Simulation summary

crystal & symmetry & case & observed & theory & remark & result \\
\hline
MoRu(100) surface & #5 & d_slab = 10.5 Å & - & DFT (PBEsol) & - & WF 4.38 eV \\
PtNi₂Ag₃O₆ & #12 & - & - & DFT (PBEsol) & - & E_f -0.54 eV per atom \\
YAlO3 & Pnma & - & bulk modulus 192 GPa (GdFeO3-type perovskite, isothermal, from high-pressure compression) & DFT (PBEsol) & - & bulk modulus B0 203 GPa \\
YRuSi & P4/nmm & neutral Y-on-Ru antisite, 24-atom cell, from the pure elements & - & hybrid DFT (HSE06) & doubtful: it includes the strain energy of another functional's geometry & energy of formation 3.53 eV \\
AgAl₅(101̄0) surface & #164 & d_slab = 12.4 Å & - & DFT (PBEsol) & - & E_surf 1.05 J/m² \\
Mg₃N₂ & #167 & - & Mg3N2 (anti-bixbyite, Ia-3): band gap 2.8 eV & sX-LDA & - & computed direct band gap 1.886 eV \\
CaRh6As4 & P-6m2 & Ge substituting for As (9-fold site), 1 in 12 & - & MS0 & - & average DOS within approximately ±0.4 eV of the Fermi level 0.444 states/eV per atom \\
RhCu₆Ag₂ & #44 & - & - & DFT (r2SCAN) & - & volumetric mass density 9.904 g/cc; mean NN distance 2.530 Å; lattice parameter a 3.799 Å; b 7.861 Å; unit cell dimension c 7.860 Å; mean nearest-neighbour (NN) distance of copper for a coordination number of 12 2.628 Å \\
LaPbSbO₆ & #149 & - & - & SevenNet-l3i5 (machine-learned potential) & - & G_Hill 44.61 GPa; VRH Young's modulus 118.9 GPa; elastic tensor component C11 207.9 GPa; elastic tensor component C12 115.5 GPa; elastic tensor component C13 82.98 GPa; elastic tensor component C33 131.9 GPa \\
In4AlP2As3 & Cm & (010) surface, 6.3 Å film & - & DFT (r2SCAN) & - & E_vac − E_VBM 5.38 eV \\
MgCuAs & #156 & - & - & PET-OMat-S (machine-learned potential) & without LO-TO splitting & highest phonon wavenumber at q = 0 (without LO–TO splitting) 324 cm⁻¹ \\
NbW₃Mo₂ & #123 & - & - & DFT (r2SCAN) & - & E_f -0.06 eV per atom \\
Ba2Au6Ge3 & P-62m & - & - & hybrid DFT (HSE06) & - & computed bandgap energy 0.00 eV \\
Mg₂HgZn₂Se₅ & #8 & neutral O at an interstitial site, cell size N_atoms = 30 & - & DFT (r2SCAN) & - & computed largest Eg near the Fermi energy 1.041 eV; computed energy separation between the highest filled and lowest empty states 1.041 eV \\
In₃Al₄As₄Sb₃ & #8 & neutral In on the Sb site (site 1 of 3), vs. pure elements, 42 atoms/cell & - & r²SCAN+D4 & doubtful: it includes the strain energy of another functional's geometry & energy of formation 2.09 eV \\
alpha-Sr₂VO₄ & - & Cu dopant on a vanadium site, sublattice concentration 1/5 & - & HISS & - & net spin magnetic moment per cell 3 μ_B; largest on-site spin moment 0.799 μ_B \\
RuRh₂Pt(100) surface & #119 & d_slab = 3.8 Å & - & DFT (r2SCAN) & - & E_surf 2.62 J/m² \\
Si₂CN₄ & #41 & Sn dopant on a C site, sublattice concentration 1/4 & - & hybrid DFT (HSE06) & - & lattice parameter a 5.466 Å; b 13.86 Å; unit cell dimension c 4.868 Å; avg. dopant–NN distance (2 neighbors) 1.867 Å; relative change in mean atomic volume -2.451 % \\
CsVP₂S₇ & #5 & neutral S vacancy defect (site 4 of 4), cell size N_atoms = 33 & - & SOGGA11 & - & computed energy separation between the highest filled and lowest empty states 0.059 eV \\
ScIrCoGa(110) surface & #216 & d_slab = 8.6 Å & - & BEEF-vdW & - & WF 4.33 eV \\
InGaSe₃ & #9 & - & - & hybrid DFT (HSE06) & - & lattice parameter a 7.006 Å; b 12.14 Å; unit cell dimension c 7.016 Å; volumetric mass density 5.033 g/cc; mean NN distance 2.427 Å; conventional unit cell angle β 111.2 degrees \\
Y₄S₃O₄ & #38 & - & - & hybrid DFT (HSE06) & - & computed largest Eg near the Fermi energy 3.079 eV; computed energy separation between the highest filled and lowest empty states 3.079 eV \\
TiNi5Si & P4/mmm & Co substituting for Ni (12-fold site), 1 in 20 & - & DFT (r2SCAN) & - & average DOS within approximately ±0.4 eV of the Fermi level 0.217 states/eV per atom \\
VTe₄ & #125 & sheet, 2 ML & - & r²SCAN+D3(BJ) & - & WF 5.05 eV \\